DFT results

With HSE06, we obtain for Fr2 H4 Pd1 Pt1 in Amm2, no. 38 a cell volume per atom of 23.4 Å^3/atom. With r2SCAN, we obtain for Al1 Co2 Ti1 in Fm-3m, no. 225 (on the lattice of TiAg2Al) (remark: doubtful) a magnetic moment per atom of 0.44 μB per atom. Measurements on unstrained Al1 Co2 Ti1 (L2_1 Heusler, Fm-3m) find a saturation moment per atom of 0.185 μB.